First-principles data

Within a learned potential, quasi-harmonic to first order, on a structure that the potential relaxed and DFT didn't, Li₂NiO₃ (C2/m, No. 12) is found to have a MLIP-predicted CLTE at room temperature, averaged over the three axes of 14.1 ppm/°C, a linear thermal expansivity α averaged over 300–1000 K with a machine-learned force field of 17.5 ppm/°C, a mean Grüneisen constant at room temperature using a machine-learned force field of 1.40 and a constant-volume temperature derivative of pressure at room temperature from a machine-learned force field of 5.18 MPa/K.